DFT results

Q: What does PET-OMat-S (machine-learned potential) give for rhombohedral ordered HfGe0.5Sn0.5 (R3m) (remark: without LO-TO splitting)?
A: The top optical phonon is 243 cm⁻¹.